[r2SCAN+rVV10] rhombohedral As1 Bi1 Sn1 Te1 (space group R3m, No. 160): enthalpy of formation = -0.16 eV per atom
[r2SCAN] tetragonal Ga1 Ni1 Pt2 (space group I4/mmm, No. 139): magnetic moment per atom = 0.00 μB/atom